Computed values

HISS run on CaPb₂Te₃, (010) thin film, about 10 Å thick, with Sr for the outermost Ca finished: theoretical lowest direct bandgap = 1.982 eV